r2SCAN+rVV10 run on adsorbed Si2Cl6 on the clean (001) surface of C54-TiSi2, coverage 0.64 per nm², reacted: split into Si2Cl2 (on Si and Ti), 3 × Cl (on Ti) and Cl (on Si and Ti), 4 Si-Cl bonds opened (remark: not checked against measurements; the thin slab distorts; the surface is metastable, as it has a lower form; other products may be lower) finished: reactive adsorption energy from the gas (negative if exothermic) = -4.80 eV
r²SCAN run on cubic indium monophosphide (F-43m), vacancy-mediated Ti diffusion on the In sublattice, path: the lowest for long-range travel, charge -2 finished: migration barrier = 1.53 eV
PBEsol run on rock salt Al0.75Sc0.25N with Zn on 8.33% of the cation sites and O on 8.33% of the anion sites, stress-free, one quasi-random Al32Sc12Zn4N44O4 cell (remark: not checked against measurements) finished: lattice constant a = 4.190 Å
HSE06 on r2SCAN geometries run on amorphous InGaZnO4 (a-InGaZnO4), O atom (bonded to 1 In, 1 Ga and 2 Zn; 3.04 Å from the defect) at an O vacancy holding one H (charge +1; as H on metal; the missing O was bonded to 2 Ga and 1 Zn; nearest metals Ga at 1.9 Å, Zn at 2.4 Å, Ga at 2.9 Å, Ga at 3.0 Å and In at 3.5 Å) (remark: such values missed their lab check; a learned potential made the glass) finished: quadrupole coupling C_Q of ¹⁷O = 2.17 MHz
rev-vdW-DF2 run on BBB adsorbed on Al/Rh-terminated RhAl(110) finished: net Bader charge on the adsorbate = -0.98 e, work function change on adsorption (one adsorbate per 1.01 nm²) = 0.10 eV, highest harmonic wavenumber of the adsorbate = 1117 cm-1
PBEsol run on H-covered Ge(001)-2×1, with its top layer of Si, band of the Si-H stretch of SiH2 bonded to two Ge (4 modes per cell) at the reacting site before the step H* + H* → H2(g) (with both atoms from the first of two neighbouring top atoms that aren't dimerised (SiH-H and SiH-H); each site atom also has an outer H), lateral cell size 2.6 nm² finished: harmonic wavenumber (intensity-weighted mean) = 2096 cm-1
PBEsol + a wind-force scattering model run on Al8Mo3 (C2/m), jump of one host Mo atom into a neighboring Mo vacancy, 3.63 Å jump with fractional vector 0, -1, 0, from the 4i Mo site to an equivalent one, cell with β = 101° (remark: the same calculation in r2SCAN missed its lab check; the scattering model may not suit this case; may be far off, as the crystal has few carriers; the calculated sign isn't robust; its sign is often wrong in transition metals) finished: electron-wind coefficient K, the wind's effective charge times the resistivity (negative if pushed along the electron flow) (current along the jump) = 464 μΩ cm
HSE06 run on wurtzite-type GaN containing Ge at 12.5% of cation sites and charge-balancing cation vacancies at 4.17% of cation sites, zero stress, one Ga40Ge6N48 special quasirandom structure (SQS), single-domain (remark: the same calculation in r2SCAN+rVV10 missed its lab check) finished: piezoelectric constant d33 = 2.8 pm/V, piezoelectric constant d31 = -1.3 pm/V, piezoelectric constant d15 = -3.1 pm/V, piezoelectric constant d33,f of a clamped film (along c) = 2.13 pm/V
r²SCAN run on amorphous HfO2 sandwiched between TiN(001) electrodes with 5.2 additional O atoms/nm², O atom (bonded to 1 H at 0.97 Å, 1 Ti at 2.00 Å and 1 Hf at 2.39 Å; bonded to the added H; 2.1 Å into the amorphous HfO2 from the electrode's outer plane) at interstitial H (2.4 Å into the amorphous HfO2 from the electrode's outer plane) in a stack (remark: one small model of the interface; the stack has a lower, rebuilt form) finished: Bader charge of O (ground state) = -1.25 e, gain of electrons on the atom with a core hole (in the bands within about 1 eV of the Fermi level) = 0.00
scalar-relativistic MP2 run on neutral Si atom interacting with a neutral Rh atom in vacuum, energy: CM frame, scattering: classical, potential: repulsive part, state: lowest found (remark: not checked against measurements) finished: momentum-transfer cross section (at 100 eV) = 3.56 Å², momentum-transfer cross section (at 300 eV) = 2.24 Å², momentum-transfer cross section (at 1000 eV) = 1.13 Å², momentum-transfer cross section (at 3000 eV) = 0.546 Å²
TASK on r2SCAN geometries run on Si (Fd-3m) with Ga on 1.85% of the Si sites (9.2×10²⁰ cm⁻³), periodic array of neutral dopants, at the undoped r2SCAN lattice, no spin-orbit coupling (remark: not checked against measurements) finished: dopant scattering potential for holes (rms matrix element times cell volume, between states 0.67 Å⁻¹ apart and 0.38 eV from the band edge) = 43 eV Å³
LDA run on yttrium-doped Hf0.5Zr0.5O2, monoclinic P21/c polymorph, 6.25% cation-site substitution, 1.56% of O sites vacant as compensation, lattice-matched to the polar phase's (111) plane under +2% biaxial strain, own minimum-energy orientation, cation disorder from a single Hf15Zr15Y2O63 SQS (remark: not checked against measurements) finished: mean static permittivity (at fixed strain) = 19.1, static permittivity normal to the film (at fixed strain, with its long axis at about 55° to the film's normal, its twofold axis at about 55° to the film's normal and the normal within its obtuse angle) = 19.5, mean optical permittivity = 5.20, lowest principal static permittivity (at fixed strain) = 16.5, middle principal static permittivity (at fixed strain) = 20.2, highest principal static permittivity (at fixed strain) = 20.7
PBEsol on rescaled r2SCAN geometries (VASP) run on gallium monoarsenide (GaAs) (F-43m), B substituting for Ga at the (111) coherent twin boundary, rotation twin, q = 0, ΔE = E(defect at twin) − E(defect in bulk) (remark: not checked against measurements) finished: site energy (1.2 Å from the fault's middle towards the anion face, in hexagonal stacking) = 0.041 eV, site energy (2.0 Å from the fault's middle towards the cation face, in cubic stacking) = -0.014 eV
HSE06 run on bixbyite scandium sesquioxide, point defect F_O, ground-state configuration in each charge state (remark: the supercell may bias an open shell's anisotropy; not checked against measurements) finished: lowest principal value of the elastic dipole (positive if it expands the crystal) (charge 0) = 3.3 eV, middle principal value of the elastic dipole (positive if it expands the crystal) (charge 0) = 4.6 eV, highest principal value of the elastic dipole (positive if it expands the crystal) (charge 0) = 5.2 eV
RPBE//rev-vdW-DF2 run on elementary step O2_ads → 2 O_ads at the Al-terminated RuAl(100) surface (remark: not checked against measurements) finished: reaction energy (each species adsorbed separately) = -3.48 eV
harmonic transition-state theory on optB88-vdW//rev-vdW-DF2 run on surface reaction CHNH_ads → CNH_ads + H_ads on Ti5Si3(0001), Si/Ti termination (remark: the same calculation in rev-vdW-DF2 missed its lab check on barriers; the program warned about an electronic state; the barrier may be too low, as DFT didn't follow the whole path) finished: log10 of the forward rate constant in s⁻¹ (200 °C) = 2.7, log10 of the forward rate constant in s⁻¹ (300 °C) = 4.6, log10 of the forward rate constant in s⁻¹ (400 °C) = 6.0, log10 of the backward rate constant in s⁻¹ (300 °C, per site at unit coverages) = -1.6
PBEsol run on CuInP2S6 (monolayer, structure type CuInP2S6), biaxially strained by +4%, polar distortion removed, polar-phase cell retained (remark: not checked against measurements) finished: energy relative to the polar form = 354.17 meV per 10-atom cell
rev-vdW-DF2 run on substitutional defect Sn_Ga in an unsupported GaTe sheet one monolayer thick (remark: a lower bound, as the guest's own compounds aren't counted; not checked against measurements) finished: formation energy when neutral (Ga-rich, with Sn from α-Sn) = 1.11 eV, formation energy when neutral (Te-rich, with Sn from α-Sn) = 0.54 eV
ωB97M-V//r2SCAN+rVV10 run on Ru(EtCp)2 adsorbed on fluorinated monoclinic HfO2(-111), with 18.3 F per nm², coverage 0.76 per nm², intact (remark: not checked against measurements; the surface is metastable, as it has a lower form; a bond of the surface opens) finished: adsorption energy (negative if bound) = -0.82 eV
harmonic transition-state theory on optB88-vdW//rev-vdW-DF2 run on surface reaction Ti(NH2)Cl4_ads → Ti(NH)Cl4_ads + H_ads on TiN(100), N/Ti termination (remark: the same calculation in rev-vdW-DF2 missed its lab check on barriers) finished: log10 of the forward rate constant in s⁻¹ (200 °C) = -0.3, log10 of the forward rate constant in s⁻¹ (300 °C) = 2.0, log10 of the forward rate constant in s⁻¹ (400 °C) = 3.6, log10 of the backward rate constant in s⁻¹ (300 °C, per site at unit coverages) = 7.0
r2SCAN+rVV10 run on amorphous TiO2 with 4.1 OH per nm², reaction O-H* + Ru(tmm)(CO)3 → O-Ru(CO)3(tmm·H)* (Ru(tmm)(CO)3 = tricarbonyl(trimethylenemethane)ruthenium) at a full inhibitor layer of acetylacetone (enol) (bound by Hacac + OH* → C5H7O2* + H2O; 2.0 per nm²), less one molecule per cell,, 1.46 nm² cell (remark: one patch of a glass that a learned potential made) finished: Bader charge of the reacting O atom at the transition state = -1.06 e, Bader charge of the reacting H atom at the transition state = 0.25 e, Bader charge of the reacting Ru atom at the transition state = 0.96 e, Bader charge of the reacting C atom at the transition state = -0.19 e
LDA run on 4-formula-unit SrTiO3 perovskite supercell with 1 La substituted for Sr and 1 Al for Ti, lowest arrangement found, (001) film clamped to the lattice of SrMoO3, space group P1, pseudocubic axes a ≤ b, single domain at 0 K and fixed strain (remark: the same calculation in r2SCAN+rVV10 missed its lab check; for one orientation of the dopants; the cell is polar, so this may be a frozen ferroelectric's response; omits the quantum motion that keeps real SrTiO3 non-polar) finished: mean static permittivity = 115, static permittivity normal to the film = 46.8, static permittivity along a = 147, static permittivity along b = 152, static permittivity along c = 46.8
r2SCAN+rVV10 run on SnCl4 adsorbate on the clean (110) surface of molybdenum, coverage 0.89 per nm², reacted: split into Sn (on Mo) and 4 × Cl (on Mo), 4 Sn-Cl bonds opened (remark: this method missed its lab check) finished: reactive adsorption energy from the gas (negative if exothermic) = -8.79 eV
r²SCAN run on non-crystalline In–Ga–Zn oxide with [In]:[Ga]:[Zn] = 3:1:1, O atom (bonded to 2 In and 2 Zn; 3.72 Å from the defect) at an O vacancy holding two H (charge +2; as one H on metal and a hydroxyl; the missing O was bonded to 2 In and 2 Zn; nearest metals In at 2.0 Å, Zn at 2.2 Å, In at 2.4 Å, Zn at 2.7 Å and Zn at 3.1 Å) (remark: such values missed their lab check; a learned potential made the glass; the sign means little, as η is near 1) finished: quadrupole coupling C_Q of ¹⁷O = 2.62 MHz, field-gradient asymmetry η = 0.99
scalar-relativistic CCSD(T) run on an isolated pair of neutral Cu and In atoms, lowest electronic state found, relative to the separate atoms (remark: not checked against measurements) finished: interaction energy (1.6 Å apart) = 9.202 eV, interaction energy (1.8 Å apart) = 2.425 eV, interaction energy (2 Å apart) = -0.468 eV, interaction energy (2.2 Å apart) = -1.648 eV
harmonic transition-state theory on optB88-vdW//rev-vdW-DF2 run on the reaction Si(CH3)(N(C(CH3)(NCH3))(CH3))* → Me-amd* + SiCH3* on Ir(111), Me-amd: N,N'-dimethylacetamidinate (remark: the same calculation in rev-vdW-DF2 missed its lab check on barriers) finished: log10 of the forward rate constant in s⁻¹ (200 °C) = 10.8, log10 of the forward rate constant in s⁻¹ (300 °C) = 11.2, log10 of the forward rate constant in s⁻¹ (400 °C) = 11.5, log10 of the backward rate constant in s⁻¹ (300 °C, per site at unit coverages) = 6.9
r2SCAN+rVV10 run on pristine W(110), reaction Hf(NEtMe)4 → Hf(NEtMe)3* + NEtMe* (Hf(NEtMe)4 = tetrakis(ethylmethylamido)hafnium) at a full inhibitor layer of bis(dimethylamino)dimethylsilane (bound by SiMe2(NMe2)2 → SiC4H12N* + C2H6N*; 1.3 per nm²), lateral cell area: 1.48 nm² (remark: not checked against measurements; the inhibitors move aside, over an unknown barrier) finished: reaction energy (from the separated reactants to the adsorbed products) = 1.15 eV
rev-vdW-DF2//r2SCAN+rVV10 run on methylated amorphous SiO2 (a model of SiOCH), with 2.8 Si-CH3 and 1.4 OH per nm², carrying the product of O-H* + Ru(tmm)(CO)3 → O-Ru(CO)3(tmm·H)*, reaction Ru(CO)3(tmm·H)* + H2 → RuH(CO)3(tmm·H)* + H* (with that H on an atom that held the fragment), lateral cell area: 1.45 nm² (remark: not checked against measurements; one patch of a glass that a learned potential made; the precursor's own reaction is doubtful; the reference surface relaxed to a lower form; the slab may have a lower form; the surface rearranged as it relaxed) finished: transition-state energy (relative to the separated reactants) = 1.19 eV, reaction energy (from the separated reactants to the adsorbed products) = 0.22 eV
r2SCAN+rVV10 run on non-crystalline Hf2Si2O5N2, reaction Si-O + HF → Si-F + H-O of one molecule with one Si-O bond, at one 1.68 Å bond picked as typical, with the attacked Si bonded to 2 O and 2 N, and the leaving O to 1 Si and 2 Hf at angles of 92° and 127° to the bond, before the molecule comes (remark: a learned potential made the glass) finished: Bader charge of the attacked Si = 3.15 e, Bader charge of the leaving O = -1.49 e
ωB97M-V//ωB97X-D3(BJ) run on gas-phase dissociative ionization e⁻ + NMe2Pr → CH3NCH2CH2CH3 + CH3⁺ + 2 e⁻, parent molecule: N,N-dimethylpropylamine finished: thermochemical threshold energy at 0 K = 12.98 eV
r²SCAN run on β-gallium sesquioxide, point defect Na_i, in the energetically most favorable arrangement on its migration route (remark: not checked against measurements) finished: relaxation volume (charge +1, Fermi level at the valence band top) = 11.3 Å³, relaxation volume (charge +1, Fermi level at the conduction band bottom) = 18.6 Å³
PBEsol run on CoSi2, B step (close-packed, with a triangular microfacet) on the (111) surface, fluorite structure, unreconstructed, terrace ending in a whole Si-Co-Si layer, one layer high, from the vicinal (110) surface with terraces 4.3 Å wide, third lowest-energy edge termination in PBEsol at midway chemical potentials, whose least coordinated atom is Co with 4 neighbours, with 1 fewer Si atom per period than the crystal and its terraces would have, for the Co atom with 7 neighbours within 2.76 Å finished: outward displacement from the bulk site (normal to the vicinal surface) = 0.10 Å, mean change in its bond lengths from the bulk = 0.8 %, centre of its occupied d states (relative to the Fermi level) = -2.23 eV